Simulation summary

Compound & Space group & Case & Method & Remark & Result \\
\hline
hafnium zirconate & Pc & Hf monovacancy neighboring interstitial H, polar orthorhombic phase, alternating Hf and Zr (001) layers, charge state -3, C1 symmetry & RPBE at r²SCAN's lattice & - & H-O bond distance at the defect site 0.972 Å; H···A distance (A = nearest acceptor faced by the defect H, here O) 2.354 Å \\
W(CO)6 adsorbed on a free-standing hexagonal BN monolayer & - & molecular adsorption, coverage 0.74 nm⁻² & r²SCAN+rVV10 & - & deformation energy of the substrate 0.00 eV; E_def(adsorbate) 0.01 eV; interaction energy between the deformed adsorbate and the deformed surface -0.40 eV; nonlocal dispersion contribution to the adsorption energy -0.29 eV \\
polar Pca2₁ ZrO2 with cation-site Nb and anion-site N fractions of 12.5% and 6.25% respectively & - & zero stress, single Zr28Nb4O60N4 SQS, single domain, axis 1 ∥ long axis, axis 3 ∥ P (fluorite reference) & r²SCAN & not checked against measurements & piezoelectric stress constant e33 -1.42 C/m²; piezoelectric stress constant e31 -2.54 C/m²; piezoelectric stress constant e32 -2.19 C/m²; piezoelectric stress constant e15 -0.44 C/m²; piezoelectric stress constant e24 0.85 C/m² \\
product complex of the gas-phase reaction MoOCl4 + Si(OCH3)(OSiH3)3 → MoO(OSi(OSiH3)3)Cl3 + CH3Cl & - & singlet; second reactant: a molecular model of a methoxy group; surface modeled: silica & PW6B95-D3(BJ)//ωB97X-D3(BJ) & not checked against measurements & enthalpy minus the summed enthalpies of the isolated reactants, all at 298 K -91.5 kJ mol⁻¹ \\
the gas-phase dissociative electron attachment e⁻ + FeCl(CO)2 → Fe(CO)2 + Cl⁻ & - & - & ωB97M-V//ωB97X-D3(BJ) & not checked against measurements; the double hybrid and the other functionals disagree; a ground state's spin is unsure & thermochemical threshold at 0 K 0.70 eV \\
Ti substituting for one Si atom at a depth of 3.2 Å in Si-terminated Mo3Si(110) & - & - & RPBE on rescaled rev-vdW-DF2 geometries & the same calculation in rev-vdW-DF2 missed its lab check on pure metals & E_sub (Ti replacing Si, solid Ti and Si as references) 1.05 eV \\
reaction Co(iPr-amd)2(g) + Al(C2H5)3(g) → CoAl(s) + 2 CH3CN(g) + 8 C2H4(g) + 2 HCN(g) + 9/2 H2(g) & - & iPr-amd: N,N'-diisopropylacetamidinate & r²SCAN+rVV10//rev-vdW-DF2 & this method missed its lab check, putting depositions too far uphill & E_elec(products) − E_elec(reactants) 13.24 eV; reaction Gibbs energy at 200 °C with all gaseous species at partial pressures of 1 bar 1.16 eV; reaction Gibbs energy at 300 °C with all gaseous species at partial pressures of 1 bar -0.98 eV; reaction Gibbs energy at 400 °C with all gaseous species at partial pressures of 1 bar -3.10 eV \\
C54 TiSi2(001) under a thin melt-quenched TiN layer & - & layer of 45 atoms per nm², mean of 2 samples, 157 Å² surface cell, with a the shortest axis and c the longest & LAK + Boltzmann transport & the same calculation in r2SCAN missed its lab check on pure metals; a learned potential made the layer; the bare face reconstructs in this cell; so thin a layer can crystallize, which makes the result depend on the cell & surface diffuseness 1 − p (0 = fully specular) 0.738; Δρ·d per surface, thick-film limit, averaged over current directions 12.08 μΩ cm nm; (ρ − ρ_bulk)·d per surface of a thick film, current parallel to [100] 13.15 μΩ cm nm; (ρ − ρ_bulk)·d per surface of a thick film, current parallel to [010] 10.98 μΩ cm nm \\
(2×1)-reconstructed Si(100) carrying one Cl on every dimer atom & - & etch step Cl2(g) → Cl (near the surface, with no covalent bond to it) + Cl (on a further Si), with none of the surface's bonds parted (the first reaction of Cl2 near the Si-Ge back bond of (*Ge)SiCl3; once the site has reacted with 2 Cl2; Ge in place of three of the site's Si neighbours), lateral cell area of 1.18 nm² & rev-vdW-DF2//r²SCAN+rVV10 & r2SCAN+rVV10 missed its lab check on barriers; a higher saddle may lie on the way; another bond may react more easily; includes the strain of a crowded layer & intrinsic activation energy (relative to the adsorbed reactant) 1.15 eV; transition state energy with respect to the separated reactants 0.96 eV; effective activation energy Ea,eff (largest uphill climb from any state to a later one) 1.17 eV \\
monoclinic (P21/c) ZrO2 with La on 6.25% of the cation sites and Ta on 6.25% of the cation sites & - & clamped to the polar phase's (001) plane at 0% biaxial strain, in its own lowest orientation, one quasi-random Zr28La2Ta2O64 cell & r²SCAN+rVV10 & not checked against measurements & shortest axis of the pseudocubic unit cell 5.097 Å; median of the three pseudocubic lattice parameters 5.287 Å; longest pseudocubic lattice constant 5.290 Å \\
gas-phase dissociative ionization e⁻ + Ti(NMe2)2(OH) → Ti(NMe2)(OH)⁺ + NMe2 + 2 e⁻ & - & - & r²SCAN-D4//ωB97X-D3(BJ) & not checked against measurements & thermochemical threshold at 0 K 9.60 eV \\
HN(CH3)2/Ru(0001) adsorption system & - & - & rev-vdW-DF2 & - & ΔE_ZPE upon adsorption 0.06 eV; q_ads (Bader) 0.10 e; adsorption-induced work function change at a coverage of one adsorbate per 1.02 nm² -1.06 eV; wavenumber of the stiffest harmonic adsorbate mode 3287 cm^-1 \\
zirconium trialuminide & Pm-3m & Zr-on-Al antisite & r²SCAN & - & ΔV_rel, 108-site supercell 11.4 Å3; Bader charge on the Zr antisite 0.63 e \\
homogeneous gas reaction in which Rh(CH2CHCH2)(CO)2 and Si2H6 swap ligands to yield RhH(CO)2 and CH2CHCH2SiH2SiH3 & - & - & ωB97X-D3(BJ) & - & change in entropy from reactants to products at 298 K and 1 bar 46.6 J/(mol K); zero-point vibrational energy contribution to the heat of reaction -3.2 kJ mol⁻¹ \\
trisilicon tetranitride & - & lattice Si atom given an initial recoil energy, structure: β-Si3N4, coordination: 4 N, cell: 182 atoms, temperature: 0 K, knock-on direction: [-0.9 -0.1 1 -0.09], angle from direction to a bonded neighbor: 56°, impact parameter: 1.3 Å to N 3.0 Å ahead & r²SCAN molecular dynamics & - & max. KE of any other atom (E_PKA = 35.7 eV) 3.7 eV; max. KE of any other atom (E_PKA = 42.8 eV) 3.7 eV; max. KE of any other atom (E_PKA = 51.4 eV) 4.0 eV; max. KE of any other atom (E_PKA = 61.6 eV) 4.4 eV; max. KE of any other atom (E_PKA = 74 eV) 4.8 eV; max. KE of any other atom (E_PKA = 81 eV) 7.5 eV \\
clean (111) surface of copper & - & reaction Zr(NMe2)4 → Zr(NMe2)3* + NMe2* (Zr(NMe2)4 = tetrakis(dimethylamido)zirconium) at a full inhibitor layer of acetic acid (bound by AcOH → C2H3O2* + ½ H2; 6.7 per nm²), lateral cell area: 1.48 nm² & r²SCAN+rVV10 & not checked against measurements; an unconfirmed saddle; the inhibitors move aside, over an unknown barrier & ETS relative to the separated reactants 0.75 eV; Ea from the adsorbed state 1.34 eV; ΔETS = ETS(with inhibitor) − ETS(without inhibitor), best site on each surface 2.25 eV \\
the reaction IrCl2* + H* → IrCl* + HCl* on Ir(111) & - & - & r²SCAN+rVV10//rev-vdW-DF2 & the same calculation in rev-vdW-DF2 missed its lab check; a bond is so stretched that an adsorbate may be little more than its pieces & activation energy relative to the separately adsorbed reactants 1.17 eV \\
rearranged form of α-cristobalite SiO2(101) with NH2 & - & recoil ejection of H from the surface, outermost H coordinated to 1 N of the surface, one run after a 5.469 eV kick straight out along the normal, lateral cell area 1.63 nm², 0 K & r²SCAN molecular dynamics & - & sphere-integrated magnetic moment on the H after 1.81 fs 0.00 μB; sphere-integrated magnetic moment on the H after 4.56 fs 0.25 μB; sphere-integrated magnetic moment on the H after 10.46 fs 0.36 μB; sphere-integrated magnetic moment on the H after 17.38 fs 0.38 μB; sphere-integrated magnetic moment on the H after 26.19 fs 0.38 μB \\
the aqueous cleavage of the Si-O bond of SiF3-OSO2OH (a cluster model of SiO2 in sulfuric acid) by HF with H3O⁺ & - & 3 further explicit waters, etchant at 1 mol/L, its parts already together, associative path & ωB97M-V/SMD//B3LYP-D4 & this method missed its lab check & ΔG‡ at 25 °C (maximum rise in G from the reactants or any prior minimum) 16.4 kJ mol⁻¹; log₁₀(k_TST/s⁻¹) per bond (25 °C, [preassociated etchant] = 1 M) 9.9 \\
gas-phase reaction TaCl4(OH) → TaCl3(OH) + Cl & - & - & CCSD(T)//PBE0-D3(BJ) & - & bond dissociation energy at 298 K (as an enthalpy) 367.8 kJ mol⁻¹ \\
osmium atom replacing tungsten in a free-standing 2H-WS2 monolayer & - & - & r²SCAN+rVV10 & - & ground-state charge for electron chemical potential at midgap 0.00 e \\
wurtzite gallium mononitride & P6_3mc & B incorporated on the Ga sublattice neighboring B incorporated on the Ga sublattice, charge-state-specific ground-state geometry & HSE06 & the pair may not be bound; not checked against measurements & formation energy change ΔE_form of the defect in charge state 0 for a -1.5% hydrostatic change in cell volume -502 meV; formation energy change ΔE_form of the defect in charge state 0 for a +1.5% hydrostatic change in cell volume 482 meV; change in defect formation energy at -2% biaxial strain in the (001) plane for charge state 0 -1072 meV; change in defect formation energy at +2% biaxial strain in the (001) plane for charge state 0 950 meV; ΔE_form (-1% strain, uniaxial stress ∥ [100], q = 0, most stable orientation) -174 meV; ΔE_form (+1% strain, uniaxial stress ∥ [100], q = 0, most stable orientation) 170 meV \\
intermediate of the gas-phase reaction Si(CH3)2(N(CH3)2)2 + Si(NH2)4 → Si(CH3)2(NH2)(N(CH3)2) + Si(NH2)3(N(CH3)2) & - & singlet, with both the old and the new bonds; second reactant: a molecular model of an amino group; surface modeled: silicon nitride & PW6B95-D3(BJ)//ωB97X-D3(BJ) & not checked against measurements & enthalpy minus the summed enthalpies of the isolated reactants, all at 298 K 94.3 kJ mol⁻¹ \\
W(CH2)(CH3) adsorbed on W(110) & - & - & RPBE//rev-vdW-DF2 & the same calculation in rev-vdW-DF2 missed its lab check & formation energy with W(s), CH4(g) and H2(g) as reference states 2.25 eV \\